| Compound | Space group | Functional | net spin moment [μB per atom] |
|---|---|---|---|
| Ta2VB3O12 | I41/amd | r²SCAN | 0.00 |
| Na2MgZnP2 | Pna21 | r²SCAN | 0.00 |
| RaIn<sub>4</sub>Se<sub>7</sub> (radium indium selenide) | C2/c | r²SCAN | 0.00 |
| wurtz-stannite Cu<sub>2</sub>CdSiS<sub>4</sub> | - | r²SCAN | 0.00 |
| Hg<sub>3</sub>ZnAu<sub>8</sub>O<sub>16</sub> (mercury zinc gold oxide) | P-4m2 | r2SCAN+rVV10 | 0.00 |
| Lu<sub>4</sub>SnGe<sub>2</sub>O<sub>12</sub> | C2/m | HSE | 0.00 |
| Mg<sub>2</sub>MnAu<sub>3</sub>Sb<sub>3</sub> (magnesium manganese gold antimonide) | P2<sub>1</sub>/c | r²SCAN | 0.00 |
| Ta<sub>3</sub>W<sub>2</sub>Sb (tantalum tungsten antimonide) | Pmm2 | r2SCAN+rVV10 | 0.00 |
| Fe<sub>2</sub>GeS<sub>4</sub> | I-4 | r²SCAN | 0.00 |
| Mg2NaS4Y | P-3m1 | r²SCAN | 0.00 |
| Nb<sub>2</sub>BeSi<sub>3</sub> (niobium beryllium silicide) | Amm2 | r²SCAN | 0.00 |
| Sr<sub>3</sub>Ca<sub>2</sub>Pt<sub>4</sub>Zn<sub>2</sub>P<sub>6</sub> | P-3m1 | r²SCAN | 0.00 |